Calculated properties

VSe₂ (vanadium diselenide), As substituting for Se (As_Se) in a sheet, 4.17% As
functional: DFT-PBE
work function: 5.0 eV

MoReS4 (Cm), sheet, 2 layers
functional: DFT-PBE
work function: 4.4 eV

CrZn2Te3 (Imm2), (010) surface, 6.6 Å film
functional: DFT-PBE
work function: 4.9 eV

AlCu, film with its surfaces parallel to the (100) planes, about 11 Å thick, with Sn for the outermost Al
functional: DFT-r2SCAN
work function: 4.2 eV

TiNbGe₄ (F222), (110) slab, 4.4 Å film
functional: DFT-PBE
work function: 4.1 eV

Ta₂N (ditantalum nitride) (P3̄m1), (101̄0) slab, 5.4 Å film
functional: DFT-PBE
work function: 4.1 eV

ScVTe₁₀ (Amm2), freestanding sheet, 2 layers
functional: DFT (LDA)
remark: doubtful
work function: 4.9 eV

Si₂CGe (R3m), (112̄0) slab, 6.7 Å film
functional: DFT-r2SCAN
work function: 4.6 eV

WSTe (P6₃mc), freestanding sheet, 3 layers
functional: optB88-vdW
remark: doubtful
work function: 3.2 eV

PdS₂ (palladium disulfide) (Pbca), (010) slab, 8.4 Å film
functional: WC
work function: 4.9 eV

ZrSnSe₄ (C2/m), freestanding sheet, 2 layers
functional: DFT (LDA)
work function: 6.0 eV

TaNbAsP (Imm2), (010) slab, 6.8 Å film
functional: DFT-r2SCAN
work function: 4.8 eV